DFT results

| Formula | Symmetry | System | Theory | Remark | Result |
|---|---|---|---|---|---|
| clean W(110) | - | reaction [C2H3O2]* + HfCp2Cl2 → Cl* + [C2H3O2]Hf(C5H5)2Cl* (HfCp2Cl2 = dichlorobis(cyclopentadienyl)hafnium) at a full inhibitor layer of acetic acid (bound by AcOH → C2H3O2* + ½ H2; 7.4 per nm²), less one molecule per cell,, 1.48 nm² cell, gas at 10 Pa | transition-state theory on rev-vdW-DF2//r²SCAN+rVV10 | not checked against measurements; a structure isn't fully relaxed; an upper limit; from a constrained structure, not a true saddle; its electronic state is in doubt; the final products' energy is unknown; the true top may be higher; with estimated vibrations | log10 of the net rate per site in s⁻¹, ignoring competing reactions (150 °C) -23.2; log10 of the net rate per site in s⁻¹, ignoring competing reactions (250 °C) -19.2; log10 of the net rate per site in s⁻¹, ignoring competing reactions (350 °C) -16.3 |
| the aqueous cleavage of the Ge-Ge bond of GeH(GeH3)(OH)-GeH3 (a cluster model of germanium) by HF2⁻ | - | 3 further explicit waters, etchant at 1 mol/L, direct path with no adduct | ωB97M-V/SMD//B3LYP-D4 | this method missed its lab check; ωB97M-V's barriers for Ge and SiGe are far above those from measured etch rates | Gibbs energy barrier at 25 °C (largest rise from the reactants or any minimum reached first) 124.6 kJ/mol; log10 of the Eyring rate per bond in s⁻¹ (25 °C, 1 mol/L of etchant) -9.0; log10 of the second-order Eyring rate constant per bond in L mol⁻¹ s⁻¹ (25 °C, dilute limit) -9.0 |
| clean Cu(111) | - | Hf atom (bonded to 4 I, and to 4 Cu of the surface) of intact adsorbed HfI4, coverage 1.14 per nm² | RPBE ΔSCF on r²SCAN+rVV10 geometries | not checked against measurements; less sure for a transition metal in a compound | core-level Hf 4f7/2 binding-energy shift (relative to Hf bonded to 4 I in gaseous HfI4, after adding the adsorbate-free surface's work function) -2.63 eV |
| MgNiGe | Pnma | - | RPBE | not checked against measurements | ballistic conductance per area (across the (111) plane) 0.569 ×10¹⁵ S/m²; ballistic conductance per area (mean over all planes) 0.519 ×10¹⁵ S/m² |
| gas-phase reaction Al(CH3O)Cl2 → AlHCl2 + HCHO | - | - | ωB97M(2)//PBE0-D3(BJ) | the same calculation in ωB97M-V missed its lab check on main-group barriers; the saddle lies below the separated products | activation enthalpy at 298 K (one step) 182.2 kJ/mol |
| amorphous SiO2 with 4.1 OH per nm² | - | reaction O-H* + MoO2Cl2 → O-MoO2Cl* + HCl at a full inhibitor layer of aniline (bound by aniline + OH* → C6H6N* + H2O; 3.4 per nm²), less one molecule per cell,, 1.45 nm² cell | r²SCAN+rVV10 | one patch of a glass that a learned potential made; the slab has a lower form | reacting H-Cl distance at the transition state 1.71 Å; reacting Mo-O distance at the transition state 2.04 Å; reacting O-H distance at the transition state (shortest of 3) 0.99 Å; reacting O-H distance at the transition state (longest of 3) 1.87 Å; reacting Mo-Cl distance at the transition state 2.53 Å |
| orthorhombic Pca2₁ ZrO2 | - | (001) film at -2% biaxial strain | PBEsol | not checked against measurements | lattice constant a 5.152 Å; lattice constant b 4.950 Å; lattice constant c 5.141 Å |
| iron | Im-3m | one nitrogen atom captured by a single vacancy, ferromagnetic | r²SCAN on rescaled RPBE geometries | not checked against measurements; this functional tends to overestimate metals' moments | log10 of the vacancies per host atom needed to trap half of the N (100 °C) -5.4; log10 of the vacancies per host atom needed to trap half of the N (400 °C) -3.1; log10 of the vacancies per host atom needed to trap half of the N (800 °C) -2.0 |
| amorphous indium gallium zinc oxide with an atomic ratio of In:Ga:Zn = 2:1:1 | - | H atom (neighbours Ga at 1.67 Å (which has 4 O), Zn at 1.78 Å (3 O); nearest O at 2.58 and 2.62 Å) at an O vacancy holding one H (charge +1; as H on metal; the missing O was bonded to 2 Ga and 1 Zn; nearest metals Ga at 1.9 Å, Zn at 1.9 Å, Ga at 2.4 Å, Ga at 2.4 Å and Ga at 3.4 Å) | LAK on r²SCAN geometries | such values missed their lab check, which had only other elements; a learned potential made the glass | quadrupole coupling C_Q of ²H 0.072 MHz; field-gradient asymmetry η 0.16 |
| Al2Ti | Cmmm | jump of one host Al atom into a neighboring Al vacancy, 2.8 Å jump with fractional vector 0.5, 0, 0.5, from the 2b Al site to the 2d Al site, with the a axis shorter than b | RPBE | not checked against measurements | energy barrier 0.93 eV; energy barrier of the reverse jump 0.98 eV |
| CH2 on p(2×2)-O/Ru(0001), 0.25 ML O in hcp hollows | - | coverage 0.99 per nm², intact | r²SCAN+rVV10 | - | deformation energy of the surface 0.22 eV; deformation energy of the adsorbate 0.64 eV; interaction energy of the deformed adsorbate and surface -5.13 eV; nonlocal dispersion term of the adsorption energy -0.21 eV; zero-point energy change on adsorption 0.14 eV; highest harmonic wavenumber of the adsorbate 3054 cm-1 |
| gaseous Ga(SiH3)3 | - | name: tris(silyl)gallium | ωB97X-D3(BJ) | - | Hirshfeld charge on the Ga atom 0.24 e; Hirshfeld charge on each silyl ligand -0.08 e |
| a-HfO2 slab with 6.7 surface OH per nm² | - | imidazole adsorbed, 1.19 nm² cell | transition-state theory on rev-vdW-DF2//r²SCAN+rVV10 | not checked against measurements; one patch of a glass that a learned potential made | Arrhenius activation energy of molecular desorption (250 °C) 1.21 eV; log10 of the rate constant of molecular desorption in s⁻¹ (150 °C) 3.1; log10 of the rate constant of molecular desorption in s⁻¹ (250 °C) 5.9; log10 of the rate constant of molecular desorption in s⁻¹ (350 °C) 7.8; log10 of the rate constant of molecular desorption in s⁻¹ (450 °C) 9.1 |
| polar o-HfO2 with 3.12% of the cations replaced by C | - | stress-free, one quasi-random Hf31CO64 cell | r²SCAN+rVV10 | - | mean Bader charge of C 2.36 e; mean Bader charge of Hf 2.73 e; mean Bader charge of O -1.36 e |
| InGaZnO4 (amorphous, low density, 5.24 g/cm³) | - | Ga atom (bonded to 4 O at 1.85 to 1.88 Å), defect-free, quenched sample 8 | r²SCAN with semicore states | such values missed their lab check; a learned potential made the glass | quadrupole coupling C_Q of ⁷¹Ga -7.5 MHz |
| ilmenite polymorph of RbTaO3 | - | stress-free, space group R-3 | HSE06 on r²SCAN+rVV10 geometries | not checked against measurements; the ilmenite-type cell's phonons weren't tested | computed band gap 6.04 eV |
| oxygen vacancy (V_O) close to the interface between amorphous SiO2 and amorphous InGaZnO4 | - | 3.3 Å into the amorphous InGaZnO4 from interface 1, at a site bonded to 1 Ga + 1 In + 2 Zn | TASK | one site in one model; one charge is only metastable; the glass itself may hold the carrier; includes a wider rearrangement of the stack; not converged with the cell's size; a lower structure may be missing; the same calculation in HSE06 missed its lab check | transition level above valence band of amorphous InGaZnO4 (+2/+1) 2.51 eV |
| the gas-phase dissociation Si(O)MeCl → Si(O)Me + Cl | - | - | ωB97M-V//ωB97X-D3(BJ) | not checked against measurements | bond dissociation energy at 0 K 4.61 eV |
| Zn on the Co site at the Σ11 (113)[1-10] symmetric tilt grain boundary in fluorite CoSi2 | - | substituting on the most compressed Co site, one solute atom per 0.94 nm² | r²SCAN | not checked against measurements | segregation energy from a substitutional site in bulk CoSi2 (negative if bound) 0.86 eV |
| bare C54-phase TiSi2(001) | - | reaction Ru(EtCp)(NC4H4) → C11H12NRu* + H* (by C-H scission; Ru(EtCp)(NC4H4) = (ethylcyclopentadienyl)(pyrrolyl)ruthenium), 1.57 nm² cell | RPBE//r²SCAN+rVV10 | not checked against measurements; its electronic state is in doubt; other bonds change too; the slab has a lower form | reaction energy (from the separated reactants to the adsorbed products) -1.39 eV |
| dissociative ionization of gaseous Rh(O2CH)2 to Rh(O2CH)⁺ + O2CH + 2e⁻ by electron impact | - | - | r²SCAN-D4//ωB97X-D3(BJ) | not checked against measurements | thermochemical threshold energy at 0 K 12.19 eV |
| reaction AlH3(N(CH3)3)* → AlH3* + N(CH3)3* on Al/Ni-terminated NiAl(110) precovered with 8.5 CO per nm² | - | 0.94 nm² cell | RPBE//rev-vdW-DF2 | only an estimate, as no saddle converged; the clean surface's value is doubtful | energy of the transition state less that on the clean surface, both relative to the gas 1.87 eV |
| zinc(II) oxide | - | Sn incorporated on the Zn sublattice neighboring a vacancy on the Zn sublattice, charge +1, spin 1/2, about C1 symmetry, nucleus: Sn with 5 O at 1.92 to 2.28 Å, part of the defect, 4.41 Å from the atom with the most spin | r²SCAN on HSE06 geometries | - | net spin on the atom (in its Voronoi cell) 0.000 electrons |
| sinoite (disilicon dinitride oxide) | - | antisite N on the O sublattice, charge +1, spin 1, about Cs symmetry, nucleus: N with 3 Si at 1.69 to 1.74 Å, 2.73 Å from the atom with the most spin, mean of 2 alike | HSE06 | HSE06, which gave the structure, may spread the hole too far | isotropic ¹⁴N hyperfine coupling a 3.75 MHz; axial ¹⁴N hyperfine coupling b (A∥ = a + 2b) 2.46 MHz; quadrupole coupling eQVzz/h of ¹⁴N -1.72 MHz; field-gradient asymmetry η 0.07; net spin on the atom (in its Voronoi cell) 0.084 electrons; net s spin on the atom (in its PAW sphere) 0.004 electrons |